DFT results

monoclinic PdSnSe₃ (palladium tin selenide) (C2/m) was studied in PBEsol, where its calculated widest gap near the Fermi level equals 0.492 eV and its calculated gap between filled and empty levels equals 0.492 eV. Within PBE0, an O atom occupying a F lattice site in trigonal RbScHgF₆ (rubidium scandium mercury fluoride) (P312) (doped with 16.7% oxygen) is found to have a calculated widest gap near the Fermi level of 4.097 eV, a calculated gap between filled and empty levels of 4.097 eV, a net spin moment of the cell of 1 μB and a largest spin moment on one atom of 0.779 μB. The neutral O vacancy in trigonal PdCaSeO₆ (P312) (27-atom supercell) was studied in DSH, where its calculated widest gap near the Fermi level equals 3.474 eV and its calculated gap between filled and empty levels equals 3.474 eV. Mg2ZnS2Se (Cmc21) was studied in HISS, where its calculated widest gap near the Fermi level equals 4.344 eV and its calculated gap between filled and empty levels equals 4.344 eV. Within r2SCAN, triclinic SnCd₆Si₅P₉As₃ (P1) (intermediate pair configuration) is found to have a calculated widest gap near the Fermi level of 1.573 eV and a calculated gap between filled and empty levels of 1.573 eV. The neutral Se vacancy (site 8 of 8) in monoclinic ordered Cd₀.₆₂₅Zn₀.₃₇₅Se (Cm) (32-atom supercell) was studied in HISS, where its calculated widest gap near the Fermi level equals 1.974 eV and its calculated gap between filled and empty levels equals 1.974 eV. Within HSE06, a Ga atom occupying a Ge lattice site in perovskite ZnGeO₃ (Pnma) (1 out of 8) is found to have a calculated widest gap near the Fermi level of 3.709 eV, a calculated gap between filled and empty levels of 0.000 eV, a net spin moment of the cell of 1 μB and a largest spin moment on one atom of 0.104 μB. trigonal ordered In₀.₂₅Al₀.₇₅As (P3m1) was studied in HSE06, where its calculated widest gap near the Fermi level equals 1.836 eV and its calculated gap between filled and empty levels equals 1.836 eV. Within LDA, a neutral Cu interstitial in LiBH4 (Ama2) (48-atom cell) (remark: doubtful) is found to have a calculated widest gap near the Fermi level of 2.126 eV. Within PBEsol, a Re atom occupying a Zn lattice site in monoclinic ZnAg₂SiO₄ (Pc) (1 out of 4) (remark: doubtful) is found to have a calculated widest gap near the Fermi level of 0.230 eV. Within HSE06, a neutral Se antisite on the S site (site 1 of 4) in rhombohedral ordered CdS₀.₅Se₀.₅ (R3m) (48-atom supercell) is found to have a calculated widest gap near the Fermi level of 1.552 eV and a calculated gap between filled and empty levels of 1.552 eV. Within HSE06+D3(BJ), a neutral Se antisite on the Te site (site 1 of 2) in monoclinic Te₃Se₄ (C2/m) (35-atom supercell) is found to have a calculated widest gap near the Fermi level of 0.346 eV and a calculated gap between filled and empty levels of 0.346 eV. Within r²SCAN+rVV10, a Nb atom occupying a Zr lattice site (site 1 of 3) in trigonal Zr₃SSe₅ (P3m1) (1 out of 12) is found to have a calculated widest gap near the Fermi level of 0.286 eV and a calculated gap between filled and empty levels of 0.000 eV. A Ti atom occupying a Ru lattice site in rhombohedral RuTlF₆ (ruthenium thallium fluoride) (R3̄) (1 out of 4) was studied in HSE06, where its calculated widest gap near the Fermi level equals 1.461 eV, its calculated gap between filled and empty levels equals 0.000 eV, its net spin moment of the cell equals 8 μB and its largest spin moment on one atom equals 1.882 μB. tetragonal Mg₂CdZnS₄ (magnesium cadmium zinc sulfide) (I4̄2m) was studied in N12, where its calculated widest gap near the Fermi level equals 2.589 eV and its calculated gap between filled and empty levels equals 2.589 eV. MgCd3S3Se (Cm) was studied in sX-LDA, where its calculated widest gap near the Fermi level equals 1.820 eV and its calculated gap between filled and empty levels equals 1.820 eV. Within HISS, monoclinic Al₃In₂BAs₆ (Cm) is found to have a calculated widest gap near the Fermi level of 1.365 eV and a calculated gap between filled and empty levels of 1.365 eV. A S atom occupying an O lattice site (site 2 of 2) in rhombohedral Sc₃AlO₆ (scandium aluminum oxide) (R3̄) (1 out of 24) was studied in LDA, where its calculated widest gap near the Fermi level equals 3.460 eV and its calculated gap between filled and empty levels equals 3.460 eV. Within DD-r²SCANH, an As atom occupying a N lattice site (7-fold site) in monoclinic MgCa₂Li₄Si₂N₆ (C2/m) (doped with 5.56% arsenic) is found to have a calculated widest gap near the Fermi level of 4.740 eV and a calculated gap between filled and empty levels of 4.740 eV. Within DD-PBE0, monoclinic IrPTe (P2₁/c) is found to have a calculated widest gap near the Fermi level of 0.886 eV and a calculated gap between filled and empty levels of 0.886 eV. An I atom occupying a S lattice site (site 3 of 3) in a sheet of ordered ZrS₁.₇₅Se₀.₂₅ (1 out of 21) was studied in r2SCAN, where its calculated widest gap near the Fermi level equals 1.410 eV and its calculated gap between filled and empty levels equals 0.000 eV. Te substituting for Se in TiSn3S6Se2 (R-3m) (1 in 4) was studied in HSE06, where its calculated widest gap near the Fermi level equals 0.778 eV and its calculated gap between filled and empty levels equals 0.778 eV. Within DSH, hexagonal La₂O₃ is found to have a calculated widest gap near the Fermi level of 6.457 eV and a calculated gap between filled and empty levels of 6.457 eV. Measurements on it find a band gap of 6.0 eV (indirect, approximate). Zn4SnGeO8 (I-4m2) was studied in LDA, where its calculated widest gap near the Fermi level equals 0.907 eV and its calculated gap between filled and empty levels equals 0.907 eV. Within HSE06, CdZnSeTe (Pmn21) is found to have a calculated widest gap near the Fermi level of 1.263 eV and a calculated gap between filled and empty levels of 1.263 eV. A Ca atom occupying a Zr lattice site (8-fold site) in tetragonal Zr₃GeO₈ (I4̄2m) (1 out of 6) was studied in PBEsol, where its calculated widest gap near the Fermi level equals 3.990 eV and its calculated gap between filled and empty levels equals 0.000 eV. triclinic InGa₅Sb₆ (indium gallium antimonide) (P1) was studied in r2SCAN, where its calculated widest gap near the Fermi level equals 0.205 eV and its calculated gap between filled and empty levels equals 0.205 eV. The neutral He interstitial in triclinic GaAsS₃Se (P1) (36-atom supercell) was studied in r2SCAN, where its calculated widest gap near the Fermi level equals 1.766 eV and its calculated gap between filled and empty levels equals 1.766 eV. Lu substituting for Pt in half-Heusler TiPtGe (F-43m) (1 in 8) was studied in DD-PBE0, where its calculated widest gap near the Fermi level equals 0.285 eV, its calculated gap between filled and empty levels equals 0.285 eV, its net spin moment of the cell equals 3 μB and its largest spin moment on one atom equals 1.174 μB. monoclinic Al₂In₂P₃As (Cm) was studied in r2SCAN, where its calculated widest gap near the Fermi level equals 1.466 eV and its calculated gap between filled and empty levels equals 1.466 eV. The neutral Zn vacancy in monoclinic ZnBa₂O₂Cl₂ (C2/m) (28-atom supercell) was studied in HSE06 (remark: doubtful), where its calculated widest gap near the Fermi level equals 2.817 eV. Within PBEsol, tetragonal Rb₂SeF₄Br₂ (I4/mmm) is found to have a calculated widest gap near the Fermi level of 2.147 eV and a calculated gap between filled and empty levels of 2.147 eV.